Simulation summary

* rutile (TiO$_2$), Re$_{\mathrm{Ti}}$, spin state with total moment 0 μB for defect charge +3 and 1 μB for defect charge +2: DFT-r2SCAN (remark: depends on the cell's size; the host also self-traps holes; such barriers missed their lab check, and real ones can be far lower) classical capture barrier from the configuration-coordinate curves (hole capture at charge +2) 0.07 eV